Formula; Functional; Remark; Result
V_Sn point defect in a suspended SnO monolayer; rev-vdW-DF2; not checked against measurements; "E_form of the neutral defect relative to bulk α-Sn 3.08 eV; ΔE_f, neutral charge state, Sn-rich conditions 3.08 eV; ΔE_f, neutral charge state, O-rich conditions 0.46 eV"
substitutional defect Nb_Pt in an unsupported 1T-PtSe₂ sheet one monolayer thick; rev-vdW-DF2; not checked against measurements; formation energy when neutral (from bcc Nb and fcc Pt) -0.51 eV
Se monovacancy in 4% biaxially tensile-strained freestanding single-layer 2H-WSe₂; HSE; not checked against measurements; "E^f[X^0] with μ_Se fixed at bulk elemental Se 3.65 eV; ΔE_f, neutral charge state, W-rich conditions 2.75 eV; ΔE_f, neutral charge state, Se-rich conditions 3.65 eV"
substitutional defect Te_Se in an unsupported 1T-HfSe₂ sheet one monolayer thick; r²SCAN+rVV10; not checked against measurements; q = 0 formation energy w.r.t. solid Te and solid Se 0.91 eV
isolated Ti adatom on an unsupported GaS monolayer; HSE; not checked against measurements; neutral-defect formation energy with μ_Ti from hcp Ti 2.09 eV
Mo-substitutional Bi in freestanding ML 2H-MoS₂; rev-vdW-DF2; not checked against measurements; formation energy when neutral (from solid Bi and bcc Mo) 6.24 eV
an adatom of Se on the S face on free-standing monolayer WSSe (Janus 2H); HSE; not checked against measurements; E^f[X^0] with μ_Se fixed at bulk elemental Se 1.37 eV
CH substituting for Se in freestanding monolayer 2H-MoSe₂; rev-vdW-DF2; "a carrier spreads over the cell; a lower bound, as the guest's own compounds aren't counted; not checked against measurements"; "formation energy in the neutral charge state in the Mo-rich limit, with C referenced to graphite and H to gas-phase H₂ 1.35 eV; formation energy in the neutral charge state in the Se-rich limit, with C referenced to graphite and H to gas-phase H₂ 2.27 eV"
adatom of Au on free-standing monolayer WS2 (2H) under 2% biaxial compression; rev-vdW-DF2; not checked against measurements; defect formation energy in the neutral charge state, with the Au chemical potential set by fcc Au 2.55 eV
Br_Te in free-standing monolayer GaTe; rev-vdW-DF2; "a lower bound, as the guest's own compounds aren't counted; not checked against measurements"; "neutral defect formation energy under Ga-rich conditions, with μ_Br referenced to solid Br 0.03 eV; neutral defect formation energy under Te-rich conditions, with μ_Br referenced to solid Br 0.61 eV"
Si on Sn's site in free-standing monolayer 1T-SnS2; HSE; not checked against measurements; formation energy when neutral (from diamond-structure Si and α-Sn) -0.08 eV
V_Bi point defect in a suspended BiOCl monolayer; HSE; "the same atoms are lower as another defect; not checked against measurements"; E^f[X^0] with μ_Bi fixed at bulk elemental Bi 6.42 eV